Simulation summary

Formula	Symmetry	Theory	Hull distance [meV atom⁻¹]	E_coh [eV atom⁻¹]	Density ρ [g/cm³]
monoclinic RhGeS	P2_1	r2SCAN	16	4.68	6.99